## bare Ru(0001) surface relative to amorphous SiO2 with 4.1 OH nm⁻², initial uptake of RuO4 after the inhibitor acetylacetone (enol) (100 Pa; a layer with a one-molecule gap in each cell wherever it stays), partial pressure of the precursor: 10 Pa
transition-state theory on rev-vdW-DF2//r2SCAN+rVV10 (no better than guessing on published processes) results
remark: this method missed its lab check on sticking probabilities; first steps on ideal surfaces, not a film's selectivity; one patch of a glass that a learned potential made; the limits are for a further step that takes 1 s or no time; the slab has a lower form; this approach missed its lab check on selectivity; uptake on Ru(0001) may be too high
lower limit of log10 of the uptake-rate ratio Ru(0001)/SiO2 at 150 °C: 12.2
lower limit of log10 of the uptake-rate ratio Ru(0001)/SiO2 at 250 °C: 10.7
lower limit of log10 of the uptake-rate ratio Ru(0001)/SiO2 at 350 °C: 9.6
upper limit of log10 of the uptake rate on Ru(0001) over that on SiO2 at 150 °C: 24.7
upper limit of log10 of the uptake rate on Ru(0001) over that on SiO2 at 250 °C: 23.1
upper limit of log10 of the uptake rate on Ru(0001) over that on SiO2 at 350 °C: 21.9